Compound	Symmetry	Theory	Aggregate shear-wave velocity VS [km s⁻¹]	Debye temperature (elastic) [K]
Ti3Ag5	#38	EAM (force field)	2.007	259.2
MgCdSnSe2S	#8	DFT (PBEsol)	2.303	272.8
Bi4AsPSe3S	#8	DFT (PBEsol)	1.678	187.8
SnSi5C6	#115	GFN1-xTB (tight binding)	5.570	812.7
In3GaAl2P6	#115	DFT (PBEsol)	3.119	365.4
AgInGeTe3S	P1	PET-OMat-S (machine-learned potential)	1.471	152.2
BaSrCa4P4	#12	PET-OMat-S+D3(BJ) (machine-learned potential)	2.861	308.6
MoW2Ru3Ni6	C2/m	SevenNet-l3i5 (machine-learned potential)	2.510	359.1
Cs2Rb2AuI2Cl	#10	SevenNet-l3i5+D3(BJ) (machine-learned potential)	1.029	95.46
Cu2InBTe3Se	#1	PET-MAD-S 1.6 (machine-learned potential)	2.164	247.8
MgTaPt6	#65	PET-MAD-S 1.6 (machine-learned potential)	2.220	295.9
Pt4Al7Sn	P-43m	PET-OMAD-S (machine-learned potential)	2.087	268.8